Computed values

monoclinic PbLaAlS$_{4}$ (space group P2$_{1}$/m), lattice parameters set to BaLaAlS$_{4}$ values / DFT-r2SCAN / orientationally averaged effective hole mass (harmonic average): 0.975 m_0
orthorhombic Pb$_{2}$CdZnSe$_{4}$ (space group Pmmm) / DFT-PBEsol / density of electronic states g(E) within roughly 0.2 eV on either side of the Fermi level: 0.202 states/eV per atom
tetragonal Nb$_{3}$W$_{4}$Mo (space group P4/mmm) / DFT-PBEsol / bulk modulus K: 265 GPa
tetragonal Rh$_{5}$Co (space group P4/mmm) / DFT-r2SCAN (remark: doubtful: it includes the strain energy of another functional's geometry) / heat of formation: 0.03 eV atom⁻¹
RuN3O3I (space group P63mc) / DFT (LDA) (remark: doubtful) / orientationally averaged effective hole mass (harmonic average): 3.668 m_0
monoclinic WSTe (space group Cm) / DFT-HSE06 / theoretical band gap: 0.91 eV
C6BrCl2N3O6 (space group C2), at 1.5 GPa / r²SCAN+D3(BJ) (remark: doubtful) / orientationally averaged effective hole mass (harmonic average): 1.906 m_0
monoclinic RbAuTeSe$_{2}$ (space group C2/c), lattice parameters set to CsAuTeSe$_{2}$ values / DFT-HSE06 / theoretical band gap: 1.29 eV
GaAl4P4As (space group R3m), +3.6% shear strain between [0001] and [11-20] / DFT-HSE06 / optical absorption threshold at 10 per micron: 3.871 eV / reflectance at 589 nm: 24.41 % / refractive index at 589 nm: 2.953 / Im(ñ) at 589 nm: 0.000 / refractive index at 193 nm: 2.311 / Im(ñ) at 193 nm: 3.040
K2CuAgHf2Te6 (space group Amm2) / DFT-PBEsol / reflectance at 589 nm: 40.53 % / refractive index at 589 nm: 3.270 / Im(ñ) at 589 nm: 1.939 / Im(ñ) at 193 nm: 2.047
monoclinic Pb$_{2}$CdSn$_{3}$S$_{6}$ (space group C2/m), [100] axis strained uniaxially by -1% / PET-OMAD-S (machine-learned potential) / cell volume per atom: 23.7 Å3/atom
trigonal MgPd$_{3}$Cu$_{2}$ (space group P$\bar{3}$m1), (10$\bar{1}$0) biaxial strain, ε = +4.5% / DFT-r2SCAN / E(ε) − E(0): 34.81 meV per atom / average in-plane stress (σ$_{xx}$ + σ$_{yy}$)/2 (tensile > 0): 8.388 GPa